Calculated properties

Rb2CuCl3F (Amm2, No. 38)
functional: r2SCAN+rVV10
nearest neighbours (Cu–F): 1.91 Å
nearest neighbours (Cu–Cl): 2.23 Å
nearest neighbours (Rb–F): 2.91 Å